Computed values

DFT (r2SCAN) gives Pb3HfZr2O9 (space group P3m1) a calculated E$_g$ (direct) of 3.529 eV.
PET-OMAD-S (machine-learned potential) gives NiAl$_7$ (space group I4/mmm) (+3.6% biaxial strain in the (001) plane, other dimensions held) a strain energy E$_s$ of 23.98 meV atom⁻¹ and an average in-plane stress (σ$_{xx}$ + σ$_{yy}$)/2 (tensile > 0) of 6.563 GPa.